DFT results

formula & symmetry & case & method & remark & result \\
\hline
LaYGaAl & F-43m & Vac_Y^× defect, 32 atoms/cell & r2SCAN & - & density of electronic states g(E) within roughly 0.4 eV on either side of the Fermi level 0.520 states/eV per atom \\
(010)-oriented Li2NbO3 surface & C2/m & 13.2 Å thin film & HSE12+SOC & - & ionisation energy 4.60 eV \\
(110)-oriented MnRhCoZn surface & F-43m & 4.1 Å thin film & r2SCAN & - & vacuum work function 4.16 eV \\
(110)-oriented Ba2MgBi2 surface & Cmc21 & 9.6 Å thin film & MACE-MPA-0+D3(BJ) (machine-learned potential) & - & surface energy per unit area 0.75 J/m² \\
Au7ZnIn2Sb2 & Fmmm & Cu_Au defect (6-fold site), 1 out of 14 & r2SCAN & - & density of electronic states g(E) within roughly 0.4 eV on either side of the Fermi level 0.355 states/eV per atom \\
(100)-oriented ordered Cd0.8Hg0.2Se0.2Te0.8 surface & Imm2 & 9.1 Å thin film & HSE06 & - & calculated lowest direct band-gap energy E_dir 1.960 eV \\
ordered Sn0.5Ge0.5S0.25Se1.75 & P3m1 & Sn_i^× defect, relative to the pure elements, supercell of 36 atoms & mBEEF & doubtful: it includes the strain energy of another functional's geometry & E_f 1.12 eV \\
Hf5Te4 & I4/m & Pt substituting for Hf (12-fold site), 4% Pt & r2SCAN & - & density of electronic states g(E) within roughly 0.4 eV on either side of the Fermi level 0.536 states/eV per atom \\